DFT results

DFT (r2SCAN) gives CaSnO3 (calcium tin oxide) (P21/c, monoclinic) a C44 of 38.9 GPa, a C55 of 77.1 GPa, a C66 of 62.5 GPa, a C15 of -9.9 GPa, a C25 of -33.1 GPa and a C35 of -13.3 GPa.

DFT (r2SCAN) gives Ca2CuZn4Si3 (calcium copper zinc silicide) (P-4m2, tetragonal) a C11 of 152 GPa, a C12 of 26.1 GPa, a C13 of 51.4 GPa, a C33 of 158 GPa and a C66 of 36.6 GPa.

DFT (r2SCAN) gives Sc4Sb3Se (Cmmm, orthorhombic) a C11 of 130 GPa, a C12 of 25.9 GPa, a C13 of 62.6 GPa, a C22 of 170 GPa, a C23 of 27.2 GPa and a C33 of 127 GPa.

r2SCAN+U gives Fe3Ba2HP6O22 (P-1, triclinic) a C24 of 12.3 GPa, a C25 of -18.9 GPa, a C26 of -0.1 GPa, a C34 of -3.6 GPa, a C35 of -11.5 GPa and a C36 of -8.2 GPa.

DFT (r2SCAN) gives CeP5 (cerium phosphide) (P21/m, monoclinic) a C44 of 26.0 GPa, a C55 of 29.0 GPa, a C66 of 33.7 GPa, a C15 of -36.1 GPa, a C25 of -10.5 GPa and a C35 of -20.8 GPa.

r2SCAN+U gives Mg2MnF6 (magnesium manganese fluoride) (P-31m, trigonal) a C11 of 165 GPa, a C12 of 73.4 GPa, a C13 of 71.2 GPa, a C33 of 111 GPa, a C44 of 52.2 GPa and a C15 of -6.4 GPa.

DFT (r2SCAN) predicts that ZrVRu (Imma) has a C44 of 64.2 GPa, a C55 of 63.1 GPa and a C66 of 60.2 GPa.

DFT (r2SCAN) gives CrRh6Al intermetallic (P4/mmm, tetragonal) a C11 of 434 GPa, a C12 of 104 GPa, a C13 of 180 GPa, a C33 of 344 GPa, a C44 of 174 GPa and a C66 of 68.0 GPa.